r2SCAN gives Sb substituting for Pb in Au2Pb (Fd-3m) (1 in 8) a unit cell dimension a of 8.040 Å, an avg. dopant–NN distance (16 neighbors) of 3.359 Å and an atomic volume change ΔΩ/Ω_0 of -0.201 %.
PBE predicts that a neutral Vac_Nb center in WC-type NbN (supercell size: 54 atoms) has a mean outward NN displacement Δr around the defect of 0.114 Å and a maximum host-atom displacement Δr_max of 0.117 Å.